Within Stillinger-Weber (force field), ordered Hg0.75Cd0.25Se0.5Te0.5 (space group Pmm2) (remark: without LO-TO splitting) is found to have an ω_max(Γ) of 230 cm⁻¹.